Calculated properties

| compound | space group | case | theory | remark | result |
|---|---|---|---|---|---|
| aqueous reaction Si(NH2)2(OH)-NHSiH3 + F⁻ (Si–N cleavage, SiN_x cluster model) | - | explicit solvation by 2 further H2O, 1 mol dm⁻³ etchant, by an associative mechanism | PBE0-D3(BJ)/SMD//B3LYP-D4 | this method missed its lab check; in ωB97M-V/SMD it lies below a neighboring minimum, so is no barrier from that side | Gibbs energy of the third transition state relative to the separated reactants (Si-N breaks and H transfer, 25 °C) 61.7 kJ/mol |
| bare GaAs(110) | - | etch step (*As)2(*AsH)GaBr → the surface without it + GaBr(g) (GaBr leaving; once the site has reacted with 1 HBr), 1.35 nm² cell | r²SCAN+rVV10 | a structure isn't fully relaxed; it's only for a move to another site; the saddle may be that of another motion | change in the cell's outward dipole (at the transition state, from the surface before the step) 0.08 e Å |
| an As vacancy with added Cl near the interface of Al2O3 on As-terminated In0.5Ga0.5As(001) | - | 1.1 Å into the In0.5Ga0.5As from interface 1, the upper As-terminated (001) face of In0.5Ga0.5As against Al2O3 | HISS | one site in one model; one charge is only metastable; the glass itself may hold the carrier; the same calculation in HSE06 missed its lab check | transition level above valence band of In0.5Ga0.5As (+2/+1) 0.97 eV |
| 4H-SiC | P63mc | Al on Si's site next to Si on C's site, on the quasi-cubic site of C and the quasi-cubic site of Si, net spin 1 μB at charge 0 and 0 μB at charge -1 | r²SCAN | the pair isn't bound at some charges; this method missed its lab check | transition level above valence band (0/-1) 1.11 eV; transition level below conduction band (0/-1) 1.50 eV |
| clean monoclinic HfO2(-111) slab | - | Cl atom (in Cl3Zr; bonded to Zr) of the adsorbed product of the step ZrCl4 → ZrCl3* + Cl*, θ = 0.76 nm⁻² | HSE06 ΔSCF on r²SCAN+rVV10 geometries | its lab check passed, but had no case like this; the product may have lower forms | core-level Cl 2p3/2 binding energy (from the vacuum level of the adsorbate-free surface, calibrated to one measured line) 203.96 eV |
| amorphous Ga-Zn mixed oxide with a molar Ga-to-Zn ratio of 2:1 | - | Ga atom (bonded to 4 O; 2.49 Å from the defect) at interstitial H (charge +1; as a hydroxyl; nearest metals Ga at 2.3 Å, Ga at 2.5 Å, Ga at 2.5 Å, Ga at 2.7 Å and Zn at 2.8 Å) | r²SCAN | such values missed their lab check; a learned potential made the glass; includes a lasting rearrangement of the glass | quadrupole coupling C_Q of ⁷¹Ga 6.5 MHz; field-gradient asymmetry η 0.36 |
| diffusion of the Co self-interstitial along the coincidence interface of Si-terminated CoSi2(111) with bcc Ta(110) | - | heterointerface cell of 5:8 surface cells at 24.7°, Ta lattice strained to fit by 0.5% and -1.5% | RPBE | the same calculation in r2SCAN missed its lab check; an idealized interface | migration barrier (along [-101]) 2.24 eV; migration barrier (along [1-21]) 2.24 eV; migration barrier in the easiest direction minus the bulk's -0.09 eV; migration barrier in the easiest direction minus the bulk's, plus the segregation energy 0.06 eV |
| iridium (Ir) | Fm-3m, cubic | (111) cleavage with W replacing Ir atoms at the fracture plane, 3.91 W atoms/nm² (1 per 4 primitive surface cells), charge-neutral supercell, cleaved between atomic layers 2.22 Å apart | RPBE on rescaled r²SCAN geometries | not checked against measurements | relaxed work of separation (both faces together) 4.45 J/m² |
| Ta2C | P-3m1 | Cd migration by the vacancy mechanism, on Ta's site, paired with a vacancy of Ta | PBEsol on r²SCAN geometries | not checked against measurements | solute-vacancy binding energy (positive if they attract) 1.13 eV |
| beta-silicon nitride | - | boron–oxygen complex (BSi–ON), on N bonded to 3 Si at 1.73 Å on average, magnetization 0 μB per cell at charge 0 and 1 μB per cell at charge -1 | HISS | one charge is never the lowest (negative U); from an extrapolated curve; such barriers missed their lab check, and real ones can be far lower | Marcus capture barrier (electron capture at charge 0) 0.16 eV |
| amorphous In-Ga oxide (In:Ga = 2:1) | - | O atom (bonded to 3 In and 1 Ga at 2.00 to 2.20 Å), defect-free, quenched sample 6 | HSE06 on r²SCAN geometries | such values missed their lab check; a learned potential made the glass | quadrupole coupling C_Q of ¹⁷O -1.86 MHz |
| wurtzite-phase Al0.67Sc0.33N(0001) layer between two molybdenum (110) contacts held at the same potential | - | 8 cation planes thick, ordered alloy with zigzag chains of the rarer cation, bcc Mo strained to fit the film, abrupt single-domain model, polarized from bottom to top, with one N vacancy in the layer of cation plane 4 from the bottom, one per 83 Å², neutral cell, planes counted from the interface that the polarization points away from | r²SCAN+rVV10 | not checked against measurements | defect-induced band shift relative to the Fermi level in cation plane 7 -0.13 eV; defect-induced band shift relative to the Fermi level in cation plane 8 -0.04 eV |
| Si(100)-(2×1) with every dimer capped by one NH2 and one H, the NH2 groups aligned on one side of the row | - | O atom (in C5H2F6O2; bonded to C, and to Si of the surface; accepting an H bond from O) of reacted hexafluoroacetylacetone (enol) (inserted into a surface Si-Si bond), θ = 0.85 nm⁻² | r²SCAN ΔSCF on r²SCAN+rVV10 geometries | not checked against measurements; other products may be lower | core-level O 1s binding-energy shift (relative to O bonded to C in gaseous Hhfac) -2.50 eV; initial-state part of the O 1s shift (relative to O bonded to C in gaseous Hhfac) -0.73 eV; final-state (screening) part of the O 1s shift (relative to O bonded to C in gaseous Hhfac) -1.77 eV |
| fluorinated ZnO(10-10) surface of wurtzite, 11.9 F per nm² | - | surface O atom (bonded to 3 Zn; 2.7 Å below the adsorbate-free surface's top heavy atom) beside intact adsorbed SiMe3(NMe2), θ = 0.75 nm⁻² | r²SCAN ΔSCF on r²SCAN+rVV10 geometries | its lab check passed, but had no case like this; the surface is metastable, as it has a lower form; a bond of the surface opens | core-level O 1s binding energy (from the vacuum level of the adsorbate-free surface, calibrated to one measured line) 536.54 eV; core-level O 1s binding-energy shift (relative to the substrate's own line) -0.63 eV; initial-state part of the O 1s shift (relative to the substrate's own line) -0.87 eV; final-state (screening) part of the O 1s shift (relative to the substrate's own line) 0.24 eV |
| an O vacancy in amorphous Ga-Zn oxide (Ga:Zn = 1:1) | - | mean over 5 sites with 2 Ga + 2 Zn around the O site | HSE | a learned potential made the glass; not checked against measurements | lowest single-hop barrier (charge +2, the vacancy moves) 0.74 eV |
| HF2⁻-mediated Y–O bond scission in the Y2O3 model cluster Y(OH)F(H2O)-OY(OH)2(H2O) in water | - | 3 added explicit waters, c(etchant) = 1 mol/L, via initial addition of the new group to the metal | r²SCAN-D4/SMD//B3LYP-D4 | this method missed its lab check; the change with temperature is unreliable; the metal has fewer neighbors than in many solids, so may react far more easily than its film; the metal may hold too few waters; ωB97M-V's barriers on metals are below measured ones; forms with a further bridge, which can be much lower, were left out | log10 of the Eyring rate per bond in s⁻¹ (80 °C, 1 mol/L of etchant) 6.0 |